We ran ωB97M-V//ωB97X-D3(BJ) on the gas-phase dissociative ionization e⁻ + MnCp(CO)2(CNMe) → MnCp(CO)(CNMe) + CO⁺ + 2 e⁻ (CNMe: methyl isocyanide) (remark: the double hybrid and the other functionals disagree; a ground state's spin is unsure) and found that its thermochemical threshold energy at 0 K is 15.90 eV.
When the gas-phase dissociative ionization e⁻ + SnMe3(NHMe) → SnMe3 + NHMe⁺ (rearranged) + 2 e⁻ is calculated with CCSD(T)//ωB97X-D3(BJ) (remark: not checked against measurements), the thermochemical threshold energy at 0 K is 9.01 eV.
When the gas-phase dissociative ionization e⁻ + CoCp(PF3) → CoCp + PF3⁺ + 2 e⁻ is calculated with PBE0-D3(BJ)//ωB97X-D3(BJ) (remark: not checked against measurements), the thermochemical threshold energy at 0 K is 13.08 eV.
When the gas-phase ion-pair formation e⁻ + Ti(C5Me5)H3 → Ti(C5Me5)H2⁺ + H⁻ + e⁻ is calculated with r²SCAN-D4//ωB97X-D3(BJ) (remark: not checked against measurements), the thermochemical threshold energy at 0 K is 8.13 eV.
When the gas-phase dissociative ionization e⁻ + TeMePh → TePh + CH3⁺ + 2 e⁻ is calculated with PBE0-D3(BJ)//ωB97X-D3(BJ) (remark: not checked against measurements), the thermochemical threshold energy at 0 K is 12.12 eV.
When the gas-phase dissociative electron attachment e⁻ + TeCl(NHtBu) → TeCl + NHtBu⁻ is calculated with PBE0-D3(BJ)//ωB97X-D3(BJ) (remark: not checked against measurements), the thermochemical threshold energy at 0 K is 1.61 eV.
We ran PBE0-D3(BJ)//ωB97X-D3(BJ) on the gas-phase dissociative ionization e⁻ + AlMe2(NC4H8) → AlMe(NC4H8)⁺ + CH3 + 2 e⁻ (ligand: pyrrolidino) (remark: not checked against measurements) and found that its thermochemical threshold energy at 0 K is 9.62 eV.
We ran ωB97M-V//ωB97X-D3(BJ) on the gas-phase dissociative ionization e⁻ + Cu(nacnac)(PF3) → Cu(nacnac)⁺ + PF3 + 2 e⁻ (nacnac: N,N'-dimethyl-2,4-pentanediiminato) (remark: not checked against measurements) and found that its thermochemical threshold energy at 0 K is 7.83 eV.
When the gas-phase dissociative ionization e⁻ + GaH2(NMe2) → GaH2 + NMe2⁺ (rearranged) + 2 e⁻ is calculated with CCSD(T)//ωB97X-D3(BJ) (remark: not checked against measurements), the thermochemical threshold energy at 0 K is 9.30 eV.
We ran PBE0-D3(BJ)//ωB97X-D3(BJ) on the gas-phase dissociative electron attachment e⁻ + Te(NH2)(NEt2) → Te(NH2)⁻ + NEt2 (remark: not checked against measurements) and found that its thermochemical threshold energy at 0 K is 0.22 eV.
When the gas-phase ion-pair formation e⁻ + Ti(CH2Ph)Cl3 → Ti(CH2Ph)Cl2⁺ (rearranged) + Cl⁻ + e⁻ is calculated with B2GP-PLYP-D3(BJ)//ωB97X-D3(BJ) (remark: not checked against measurements), the thermochemical threshold energy at 0 K is 6.92 eV.
We ran B2GP-PLYP-D3(BJ)//ωB97X-D3(BJ) on the gas-phase dissociative electron attachment e⁻ + Zr(SiH3)(NMe2)3 → Zr(NMe2)3 + SiH3⁻ (remark: not checked against measurements) and found that its thermochemical threshold energy at 0 K is 1.71 eV.